First-principles data

Within r²SCAN + SOC, 3R-Ta$_2$CS$_2$ [R$\bar{3}$m] (remark: The undoped crystal's own electrons and holes change the coefficient by 10 μV/K or more up to 10²¹ per cm³ at 300 K, up to 10²¹ at 600 K and up to 10²¹ at 900 K, and the second set's often at heavier doping and lower temperature too. Those values, of which some even have their sign reversed, hang on the overlap, and on giving electrons and holes the same relaxation time. r2SCAN can close a real gap) is found to have a thermoelectric power of the undoped crystal at 300 K with density-of-states scattering of 6 uV/K, a thermoelectric power of the undoped crystal at 600 K with density-of-states scattering of 3 uV/K and a thermoelectric power of the undoped crystal at 900 K with density-of-states scattering of 1 uV/K.

Within GW (G₀W₀@HSE06), Cu$_2$MgSnSe$_4$ [P$\bar{4}$2m] is found to have a calculated band gap of 0.79 eV.